Computed values

At the r2SCAN level, Gd5Si3 on Si(001), with segregated Te shows an interfacial energy of -0.18 J m⁻².
At the r2SCAN level, Pt3Si on 4H-SiC(000-1) shows an interfacial energy of 0.32 J m⁻².
According to r2SCAN, Mo3Ga on aluminum arsenide (001) has an interfacial energy of 1.55 J m⁻².
At the r2SCAN level, TiPt3 on boron arsenide (001) shows an interfacial energy of 1.27 J m⁻².